First-principles data

Mg2Sc3Cu (#123) | HSE06 | near-Fermi-level density of states (DOS, window half-width ≈ 0.2 eV): 0.494 states/eV per atom